Relaxed structures from a DFT study of Te on Ge's site at the perfect screw dislocation in Ge (Fd-3m)

They can include metastable forms and reference structures, such as a clean host or a free molecule. Learned potentials proposed many of the starting structures, and made any amorphous part.

The defect in the dipole's cell (Ge575Te, charge +2), relaxed in r2SCAN:
576
Lattice="21.2816 -19.7002 2.0054 20.7081 19.7002 -2.014 0 0 16.0607" pbc="T T T"
Ge 30.166 10.264 -0.984
Ge 27.833 9.484 -0.76
Ge 13.863 6.896 -0.665
Ge 13.869 9.354 -0.735
Ge 25.52 6.194 -0.551
Ge 16.187 10.19 -0.596
Ge 23.172 10.281 -0.568
Ge 16.19 12.649 -0.57
Ge 25.485 13.592 -0.609
Ge 18.551 6.13 -0.496
Ge 20.864 6.975 -0.48
Ge 20.856 9.438 -0.531
Ge 23.167 12.746 -0.522
Ge 18.502 13.496 -0.489
Ge 18.483 15.956 -0.355
Ge 18.582 3.671 -0.343
Ge 20.785 16.816 -0.33
Ge 20.725 19.273 -0.071
Ge 14.186 -0.476 0.047
Ge 16.444 0.374 -0.033
Ge 40.821 0.394 -0.02
Ge 5.837 0.475 0.08
Ge 30.111 0.55 0.324
Ge 36.31 3.697 0.306
Ge 25.762 -3.662 0.409
Ge 14.112 -2.94 0.377
Ge 5.715 2.923 0.37
Ge 28.082 -2.82 0.551
Ge 8.046 3.673 0.625
Ge 11.831 -3.874 0.67
Te 33.876 2.615 0.659
Ge 8.045 6.151 0.729
Ge 11.823 -6.293 0.756
Ge 30.461 -6.976 0.864
Ge 31.335 7.011 0.95
Ge 10.359 9.416 1.003
Ge 31.342 9.464 0.982
Ge 9.466 -6.977 1.093
Ge 10.359 6.949 1.087
Ge 32.777 -6.179 1.21
Ge 12.695 10.187 1.226
Ge 32.774 -3.7 1.304
Ge 28.984 6.288 1.25
Ge 26.672 10.293 1.296
Ge 26.672 12.763 1.349
Ge 7.065 -2.771 1.435
Ge 12.749 2.796 1.4
Ge 28.932 3.868 1.367
Ge 15.048 6.099 1.39
Ge 17.363 9.39 1.428
Ge 24.348 9.471 1.424
Ge 15.016 13.467 1.422
Ge 35.115 -2.981 1.538
Ge 15.067 3.637 1.547
Ge 22.038 6.164 1.536
Ge 17.368 6.93 1.485
Ge 24.352 7.008 1.465
Ge 19.677 10.233 1.475
Ge 19.671 12.694 1.514
Ge 21.983 13.54 1.507
Ge 4.751 -3.638 1.556
Ge 26.671 2.92 1.618
Ge 21.955 16 1.649
Ge 10.753 -0.568 1.675
Ge 19.757 2.851 1.699
Ge 22.06 3.7 1.683
Ge 34.992 -0.54 1.819
Ge 37.301 0.358 1.945
Ge 26.644 0.454 1.921
Ge 17.54 -0.456 2.035
Ge 24.386 -0.4 1.997
Ge 2.295 0.437 1.975
Ge 12.969 0.369 1.964
Ge 19.842 0.395 1.983
Ge 6.975 -0.337 2.109
Ge 20.055 -16.85 2.262
Ge 22.355 -15.987 2.286
Ge 22.244 -3.697 2.304
Ge 17.596 -2.914 2.281
Ge 24.55 -2.847 2.349
Ge 37.279 2.811 2.35
Ge 22.325 -13.526 2.435
Ge 19.961 -6.996 2.445
Ge 15.287 -3.753 2.386
Ge 4.546 3.742 2.382
Ge 17.673 -12.754 2.484
Ge 24.638 -12.685 2.51
Ge 17.656 -10.29 2.539
Ge 24.637 -10.222 2.546
Ge 19.974 -9.457 2.489
Ge 15.301 -6.212 2.532
Ge 22.275 -6.157 2.453
Ge 15.338 -13.557 2.578
Ge 26.96 -6.92 2.619
Ge 10.623 -2.891 2.617
Ge 26.953 -9.379 2.685
Ge 29.313 -3.65 2.685
Ge 12.977 -9.49 2.75
Ge 12.986 -7.04 2.751
Ge 29.296 -6.125 2.81
Ge 9.201 3.009 2.758
Ge 32.319 3.857 2.822
Ge 32.487 6.26 2.942
Ge 9.103 0.6 3.044
Ge 30.1 0.637 2.974
Ge 30.163 10.29 3.05
Ge 33.981 -7.06 3.217
Ge 8.296 -6.123 3.172
Ge 11.547 6.111 3.164
Ge 8.312 -3.649 3.285
Ge 31.624 -2.886 3.333
Ge 30.075 3.052 3.341
Ge 11.551 3.641 3.312
Ge 27.83 7.034 3.315
Ge 13.864 9.39 3.284
Ge 27.834 9.494 3.291
Ge 13.871 6.924 3.356
Ge 16.19 10.2 3.417
Ge 23.169 10.272 3.445
Ge 16.185 12.659 3.441
Ge 25.483 13.578 3.394
Ge 18.545 6.119 3.515
Ge 25.513 6.202 3.476
Ge 20.859 6.966 3.532
Ge 20.854 9.429 3.481
Ge 23.167 12.735 3.489
Ge 18.497 13.507 3.525
Ge 36.288 -3.774 3.554
Ge 3.548 -2.838 3.62
Ge 16.26 2.812 3.614
Ge 25.514 3.741 3.622
Ge 38.591 -2.92 3.667
Ge 23.218 2.89 3.72
Ge 18.572 3.658 3.668
Ge 18.477 15.97 3.659
Ge 20.781 16.819 3.688
Ge 38.538 -0.458 3.906
Ge 27.974 -0.332 3.879
Ge 33.952 0.409 3.927
Ge 3.384 -0.393 3.975
Ge 21.008 -0.424 4.021
Ge 16.308 0.365 3.99
Ge 23.29 0.433 3.994
Ge 40.839 0.396 3.967
Ge 20.7 19.275 3.968
Ge 13.987 -0.49 4.098
Ge 5.64 0.46 4.058
Ge 23.527 -16.809 4.27
Ge 18.881 -16.032 4.307
Ge 18.767 -3.73 4.305
Ge 21.074 -2.881 4.282
Ge 31.76 -0.563 4.29
Ge 18.793 -6.19 4.447
Ge 25.752 -3.638 4.422
Ge 14.111 -2.939 4.391
Ge 5.715 2.923 4.385
Ge 36.027 3.649 4.396
Ge 18.839 -13.568 4.47
Ge 25.81 -13.5 4.521
Ge 21.154 -12.722 4.454
Ge 21.146 -10.257 4.499
Ge 23.464 -9.417 4.54
Ge 16.478 -7.023 4.527
Ge 23.459 -6.952 4.486
Ge 28.067 -2.773 4.539
Ge 33.684 2.843 4.55
Ge 16.48 -9.483 4.563
Ge 25.778 -6.108 4.582
Ge 11.777 -3.684 4.648
Ge 14.147 -12.772 4.662
Ge 28.129 -12.685 4.693
Ge 14.162 -10.317 4.706
Ge 28.131 -10.227 4.707
Ge 7.993 3.86 4.679
Ge 11.778 -6.162 4.759
Ge 8.001 6.28 4.759
Ge 30.469 -6.986 4.883
Ge 30.459 -9.447 4.959
Ge 31.311 7.05 4.99
Ge 10.365 9.426 5.018
Ge 31.329 9.493 5.026
Ge 9.459 -6.95 5.127
Ge 10.355 6.965 5.095
Ge 32.823 -6.296 5.209
Ge 32.833 -3.873 5.277
Ge 29.012 6.179 5.287
Ge 12.694 10.204 5.267
Ge 26.65 10.322 5.315
Ge 7.075 -2.814 5.418
Ge 12.762 2.756 5.447
Ge 28.946 3.7 5.438
Ge 15.047 6.083 5.402
Ge 17.366 9.38 5.436
Ge 24.338 9.473 5.444
Ge 26.654 12.778 5.373
Ge 15.016 13.476 5.436
Ge 35.11 -2.929 5.548
Ge 17.369 6.919 5.499
Ge 24.34 7.01 5.486
Ge 19.681 10.231 5.487
Ge 19.677 12.695 5.521
Ge 21.992 13.542 5.518
Ge 4.759 -3.661 5.557
Ge 15.077 3.615 5.568
Ge 22.028 6.167 5.553
Ge 9.071 0.551 5.684
Ge 19.745 2.853 5.715
Ge 26.646 2.924 5.658
Ge 22.047 3.706 5.703
Ge 21.97 16.005 5.657
Ge 35.18 -0.455 5.844
Ge 26.826 0.473 5.909
Ge 17.536 -0.459 6.001
Ge 6.858 -0.387 5.973
Ge 24.511 -0.392 6.009
Ge 2.291 0.433 6.041
Ge 19.819 0.396 5.973
Ge 37.443 0.374 5.97
Ge 12.85 0.323 6.128
Ge 20.057 -16.849 6.279
Ge 22.359 -15.996 6.3
Ge 22.251 -3.689 6.324
Ge 17.587 -2.914 6.288
Ge 37.262 2.819 6.322
Ge 22.331 -13.534 6.449
Ge 15.282 -3.757 6.405
Ge 24.562 -2.84 6.376
Ge 4.546 3.74 6.394
Ge 17.659 -12.755 6.5
Ge 24.644 -12.691 6.525
Ge 19.971 -9.455 6.508
Ge 19.964 -6.992 6.464
Ge 15.3 -6.215 6.539
Ge 22.28 -6.151 6.472
Ge 15.34 -13.592 6.612
Ge 17.652 -10.292 6.554
Ge 24.637 -10.231 6.561
Ge 26.955 -6.949 6.627
Ge 9.202 2.875 6.624
Ge 12.971 -9.485 6.739
Ge 26.961 -9.416 6.693
Ge 12.977 -7.026 6.717
Ge 29.276 -3.661 6.669
Ge 32.485 3.649 6.717
Ge 29.278 -6.134 6.816
Ge 10.625 -3.02 6.78
Ge 31.727 -0.611 6.928
Ge 32.512 6.125 6.874
Ge 10.722 -0.611 7.063
Ge 30.151 10.295 7.08
Ge 8.274 -6.115 7.204
Ge 31.628 -3.024 7.205
Ge 11.526 6.104 7.17
Ge 33.977 -7.039 7.278
Ge 8.273 -3.649 7.337
Ge 11.511 3.632 7.294
Ge 27.817 7.047 7.289
Ge 13.87 9.353 7.29
Ge 27.823 9.498 7.282
Ge 30.179 2.891 7.408
Ge 13.864 6.895 7.363
Ge 16.191 10.184 7.422
Ge 16.196 12.64 7.437
Ge 25.485 13.593 7.425
Ge 36.283 -3.763 7.549
Ge 18.552 6.13 7.536
Ge 25.509 6.2 7.488
Ge 20.855 9.438 7.501
Ge 23.171 10.282 7.465
Ge 23.167 12.746 7.51
Ge 18.504 13.495 7.535
Ge 3.572 -2.843 7.625
Ge 16.277 2.821 7.642
Ge 20.864 6.975 7.554
Ge 38.587 -2.918 7.689
Ge 23.205 2.89 7.737
Ge 18.582 3.671 7.693
Ge 25.5 3.741 7.657
Ge 18.488 15.956 7.662
Ge 20.791 16.813 7.693
Ge 33.865 0.331 7.818
Ge 20.735 19.27 7.945
Ge 38.537 -0.463 7.968
Ge 3.528 -0.393 7.993
Ge 20.981 -0.424 8.013
Ge 27.855 -0.388 8.035
Ge 16.447 0.374 7.999
Ge 23.281 0.429 7.966
Ge 40.817 0.398 8.007
Ge 14.188 -0.474 8.079
Ge 5.843 0.471 8.107
Ge 23.523 -16.807 8.294
Ge 18.862 -16.024 8.309
Ge 18.757 -3.727 8.317
Ge 21.064 -2.881 8.294
Ge 30.071 0.555 8.31
Ge 25.756 -3.663 8.439
Ge 14.113 -2.937 8.409
Ge 5.721 2.92 8.397
Ge 36.065 3.619 8.401
Ge 18.842 -13.565 8.477
Ge 25.812 -13.501 8.544
Ge 21.155 -12.722 8.463
Ge 21.146 -10.261 8.512
Ge 16.466 -7.028 8.543
Ge 23.456 -6.96 8.502
Ge 18.782 -6.19 8.461
Ge 16.472 -9.491 8.578
Ge 23.462 -9.422 8.553
Ge 25.775 -6.127 8.594
Ge 28.074 -2.82 8.582
Ge 33.749 2.755 8.555
Ge 14.14 -12.773 8.659
Ge 14.143 -10.304 8.719
Ge 11.833 -3.871 8.704
Ge 8.05 3.671 8.653
Ge 28.124 -12.666 8.759
Ge 28.127 -10.212 8.752
Ge 11.822 -6.289 8.791
Ge 8.045 6.15 8.758
Ge 30.464 -6.976 8.891
Ge 30.463 -9.443 8.975
Ge 31.35 6.969 8.96
Ge 10.359 9.413 9.031
Ge 31.354 9.435 9.012
Ge 9.461 -6.954 9.147
Ge 10.359 6.947 9.116
Ge 32.78 -6.181 9.238
Ge 32.783 -3.704 9.33
Ge 28.992 6.282 9.273
Ge 12.695 10.181 9.253
Ge 26.667 10.298 9.337
Ge 12.748 2.797 9.431
Ge 28.993 3.861 9.371
Ge 15.047 6.1 9.42
Ge 26.668 12.768 9.387
Ge 15.027 13.434 9.431
Ge 7.065 -2.771 9.47
Ge 17.366 6.931 9.515
Ge 24.351 7.011 9.505
Ge 17.361 9.391 9.454
Ge 24.343 9.474 9.462
Ge 19.675 10.234 9.505
Ge 19.669 12.695 9.542
Ge 21.98 13.541 9.537
Ge 4.752 -3.637 9.589
Ge 35.12 -2.964 9.565
Ge 26.711 2.921 9.643
Ge 15.065 3.638 9.578
Ge 22.037 6.165 9.573
Ge 10.753 -0.566 9.707
Ge 19.753 2.852 9.74
Ge 22.055 3.702 9.73
Ge 21.954 16 9.678
Ge 35.003 -0.517 9.831
Ge 24.382 -0.399 10.031
Ge 2.303 0.436 9.998
Ge 12.969 0.37 9.995
Ge 19.842 0.396 10.019
Ge 37.314 0.361 9.978
Ge 26.64 0.453 9.955
Ge 17.54 -0.456 10.068
Ge 6.975 -0.338 10.142
Ge 20.043 -16.845 10.282
Ge 22.347 -15.987 10.311
Ge 22.241 -3.699 10.335
Ge 17.594 -2.915 10.313
Ge 37.271 2.813 10.344
Ge 15.286 -3.755 10.417
Ge 24.546 -2.848 10.38
Ge 4.551 3.741 10.406
Ge 22.324 -13.527 10.464
Ge 17.654 -12.769 10.51
Ge 24.637 -12.687 10.54
Ge 19.966 -9.464 10.52
Ge 19.958 -7.001 10.475
Ge 22.272 -6.16 10.484
Ge 15.334 -13.612 10.606
Ge 17.648 -10.305 10.566
Ge 24.636 -10.224 10.576
Ge 26.958 -6.925 10.648
Ge 15.3 -6.215 10.562
Ge 10.621 -2.889 10.65
Ge 26.952 -9.383 10.714
Ge 29.311 -3.66 10.711
Ge 32.565 3.621 10.736
Ge 12.981 -9.498 10.78
Ge 12.986 -7.046 10.782
Ge 29.295 -6.133 10.838
Ge 9.2 3.009 10.789
Ge 32.548 6.096 10.885
Ge 30.106 0.594 10.954
Ge 9.102 0.601 11.076
Ge 30.177 10.259 11.08
Ge 33.983 -7.068 11.243
Ge 8.291 -6.113 11.219
Ge 11.546 6.111 11.195
Ge 8.31 -3.641 11.328
Ge 30.209 3 11.29
Ge 11.549 3.641 11.343
Ge 27.848 7.019 11.346
Ge 13.862 9.389 11.315
Ge 27.841 9.482 11.32
Ge 31.627 -2.912 11.357
Ge 13.869 6.924 11.387
Ge 16.189 10.196 11.447
Ge 25.477 13.582 11.428
Ge 36.313 -3.822 11.543
Ge 18.541 6.124 11.548
Ge 25.526 6.199 11.507
Ge 20.849 9.432 11.514
Ge 23.164 10.276 11.479
Ge 16.186 12.653 11.468
Ge 23.161 12.739 11.522
Ge 16.254 2.813 11.646
Ge 20.855 6.969 11.565
Ge 18.497 13.502 11.556
Ge 38.603 -2.934 11.689
Ge 3.546 -2.837 11.651
Ge 18.563 3.662 11.703
Ge 25.554 3.738 11.651
Ge 18.478 15.964 11.689
Ge 20.78 16.818 11.718
Ge 23.245 2.891 11.752
Ge 38.571 -0.471 11.915
Ge 27.982 -0.346 11.901
Ge 3.383 -0.392 12.004
Ge 33.995 0.32 11.963
Ge 16.305 0.365 12.021
Ge 23.296 0.433 12.031
Ge 40.863 0.39 11.987
Ge 20.705 19.273 11.999
Ge 13.985 -0.492 12.129
Ge 21.011 -0.423 12.056
Ge 5.638 0.462 12.088
Ge 23.534 -16.809 12.288
Ge 18.873 -16.034 12.326
Ge 18.767 -3.732 12.336
Ge 21.074 -2.881 12.314
Ge 31.768 -0.59 12.288
Ge 25.75 -3.643 12.449
Ge 14.109 -2.941 12.422
Ge 5.713 2.924 12.414
Ge 36.086 3.637 12.411
Ge 18.836 -13.572 12.493
Ge 25.81 -13.502 12.549
Ge 21.151 -12.724 12.482
Ge 21.145 -10.26 12.528
Ge 23.458 -6.954 12.515
Ge 18.791 -6.193 12.477
Ge 16.479 -9.493 12.591
Ge 23.463 -9.419 12.569
Ge 16.476 -7.03 12.556
Ge 25.777 -6.113 12.611
Ge 28.067 -2.785 12.565
Ge 33.802 2.726 12.619
Ge 14.163 -12.791 12.665
Ge 28.129 -12.687 12.723
Ge 14.163 -10.333 12.735
Ge 28.129 -10.231 12.737
Ge 11.775 -3.688 12.678
Ge 7.99 3.86 12.71
Ge 11.778 -6.167 12.788
Ge 8 6.279 12.79
Ge 30.466 -6.996 12.912
Ge 30.458 -9.455 12.989
Ge 31.372 6.929 12.979
Ge 10.362 9.424 13.05
Ge 31.36 9.406 13.027
Ge 10.353 6.964 13.126
Ge 9.464 -6.969 13.158
Ge 32.821 -6.314 13.238
Ge 32.834 -3.897 13.304
Ge 29.045 6.148 13.307
Ge 12.692 10.2 13.301
Ge 26.654 10.316 13.341
Ge 29.069 3.666 13.439
Ge 15.045 6.084 13.434
Ge 26.654 12.773 13.4
Ge 35.15 -3.052 13.545
Ge 7.068 -2.805 13.452
Ge 12.757 2.756 13.479
Ge 17.364 6.925 13.533
Ge 24.345 7.008 13.513
Ge 17.36 9.388 13.472
Ge 24.34 9.471 13.471
Ge 19.677 10.233 13.52
Ge 15.021 13.453 13.474
Ge 4.753 -3.657 13.591
Ge 15.071 3.616 13.599
Ge 22.031 6.167 13.581
Ge 19.673 12.696 13.556
Ge 21.987 13.545 13.551
Ge 9.068 0.553 13.717
Ge 19.748 2.853 13.741
Ge 26.728 2.916 13.668
Ge 22.053 3.706 13.725
Ge 21.963 16.008 13.692
Ge 35.281 -0.623 13.779
Ge 26.855 0.465 13.941
Ge 17.535 -0.46 14.031
Ge 6.852 -0.381 14.008
Ge 24.53 -0.39 14.041
Ge 37.486 0.336 13.984
Ge 19.818 0.396 14.003
Ge 2.292 0.434 14.072
Ge 12.848 0.322 14.158
Ge 20.081 -16.854 14.281
Ge 22.374 -15.995 14.317
Ge 17.587 -2.916 14.318
Ge 37.357 2.796 14.287
Ge 15.28 -3.762 14.435
Ge 22.255 -3.688 14.354
Ge 24.568 -2.84 14.406
Ge 4.545 3.741 14.424
Ge 22.332 -13.534 14.476
Ge 17.661 -12.76 14.527
Ge 19.972 -9.456 14.537
Ge 19.965 -6.993 14.494
Ge 22.282 -6.151 14.501
Ge 15.343 -13.601 14.63
Ge 24.644 -12.692 14.554
Ge 17.654 -10.296 14.584
Ge 24.636 -10.233 14.59
Ge 15.299 -6.221 14.569
Ge 26.959 -9.42 14.723
Ge 12.975 -7.035 14.745
Ge 26.952 -6.955 14.657
Ge 29.272 -3.675 14.693
Ge 9.198 2.876 14.657
Ge 32.476 3.625 14.733
Ge 12.977 -9.496 14.762
Ge 29.274 -6.144 14.846
Ge 10.623 -3.02 14.809
Ge 31.717 -0.63 14.922
Ge 32.537 6.116 14.96
Ge 10.719 -0.611 15.092
Ge 8.274 -6.12 15.226
Ge 31.624 -3.039 15.228
Ge 11.525 6.104 15.202
Ge 33.975 -7.044 15.313
Ge 11.508 3.632 15.326
Ge 27.833 7.031 15.306
Ge 8.271 -3.651 15.362
Ge 30.187 2.89 15.519
Ge 36.293 -3.796 15.592
Ge 38.589 -2.931 15.723
Ge 3.565 -2.84 15.659
Ge 33.969 0.067 15.698
Ge 16.277 2.82 15.67
Ge 23.222 2.889 15.748
Ge 25.527 3.733 15.657
Ge 38.544 -0.475 16.007
Ge 3.522 -0.391 16.028
Ge 20.986 -0.424 16.04
Ge 23.288 0.429 15.992
Ge 27.887 -0.385 16.073
Ge 23.523 -16.807 16.322
Ge 18.929 -16.025 16.324
Ge 18.76 -3.726 16.347
Ge 21.067 -2.88 16.323
Ge 18.848 -13.565 16.505
Ge 21.16 -12.721 16.493
Ge 21.149 -10.259 16.542
Ge 23.459 -6.958 16.532
Ge 18.785 -6.188 16.491
Ge 25.811 -13.5 16.575
Ge 16.477 -9.489 16.608
Ge 23.465 -9.42 16.583
Ge 16.468 -7.027 16.573
Ge 25.778 -6.125 16.624
Ge 14.148 -12.765 16.678
Ge 28.123 -12.665 16.79
Ge 14.146 -10.296 16.751
Ge 28.126 -10.212 16.783
Ge 30.462 -9.442 17.007
